First-principles data

compound	space group	case	theory	remark	n_H(295 K) from the magnitude of the mean Hall coefficient [×10²² cm⁻³]	Hall mobility per nm of mean free path at 295 K [cm² V⁻¹ s⁻¹]
CuHf4P	P4/mcc, no. 124	r2SCAN structure	r2SCAN + SOC + Boltzmann transport with a constant mean free path	the same calculation in r2SCAN missed its lab check	2.30	1.50